Simulation summary

- regular As-As bond with added 2 H near the interface of Al2O3 on As-terminated In0.5Ga0.5As(001), 1.2 Å deep in In0.5Ga0.5As, interface 1, top As-terminated In0.5Ga0.5As(001)/Al2O3 interface: DFT (r2SCAN) (remark: one site in one model; not checked against measurements) binding energy (positive if bound) relative to 2 separate atoms of interstitial H 9.1 Å into the In0.5Ga0.5As (Fermi level at the CBM of In0.5Ga0.5As) 1.73 eV